First-principles data

formula	space group	case	functional	substitution energy E_sub [eV]
BeLi2SiTe4	I-4, No. 82	Zn on the Li site (Zn_{Li}) (site 1 of 2), 1 in 8	DFT-PBEsol	2.03
ordered Sr0.75Ca0.25HfO3	Pm, No. 6	Lu on the Hf site (Lu_{Hf}) (site 2 of 2), 1 in 8	DFT-PBEsol	3.04
1T-TiTe2	P-3m1	Al substituting for Ti, 1 in 9	r2SCAN+D3(BJ)	1.74
HfZr3TiN5	I4mm	F substituting for N (next to 4 Hf and 2 Zr), 1 in 25	DFT-HSE06	1.01